First-principles data

* RhCo [P-6m2, hexagonal]: GGA-PBE density of states within about 0.2 eV of the Fermi level 1.139 states/eV per atom, mean Fermi velocity 3.523 10⁵ m/s, spin polarisation near the Fermi level -20.65 %, largest spin moment on one atom 1.914 μB, energy relative to the CuPt type structure -27.46 meV/atom
* MgZn<sub>3</sub>S<sub>2</sub>Se<sub>2</sub> [P3m1, trigonal], at p = 4 GPa: GGA-PBEsol change in volume -5.250 %